Computed values

When the complex formed by Ca substituting for Hf and Si substituting for Hf in m-hafnia is calculated with HSE06 (remark: the host may rearrange around Ca_Hf–Si_Hf(+1); a lower state of Ca_Hf–Si_Hf(+1) may be missing), the magnetic moment (q = +1) is 1 μB.